Calculated properties

| Compound | Case | Functional | Remark | Desorption energy [eV] |
|---|---|---|---|---|
| otherwise hydrogen-terminated InN(0001) 2×2 surface with nitrogen adatoms | reaction Cl* → Cl(g) (desorption of a radical) at a surface In atom, slab model with a 1.30 nm² lateral cell | r²SCAN+rVV10 | not checked against measurements | 4.05 |
| otherwise bare InP(110) | reaction Al(CH3)2* → AlCH3* + CH3(g) (desorption of a radical) at a surface P atom, slab model with a 1.47 nm² lateral cell | r²SCAN+rVV10 | not checked against measurements | 2.75 |
| otherwise clean GaAs(111)A-2×2 | reaction Cl* → Cl(g) (desorption of a radical) at a surface Ga atom, next to an unterminated As atom, 1.66 nm² supercell | RPBE//r²SCAN+rVV10 | not checked against measurements | 2.78 |